orthorhombic Zn2Cd2Cu2GeS7 in Imm2, no. 44 / DD-r²SCANH with spin-orbit coupling / DD-r2SCANH minimum direct gap minus fundamental gap 0.00 eV
CaNiSi in Pnma / r2SCAN / bulk modulus B 87 GPa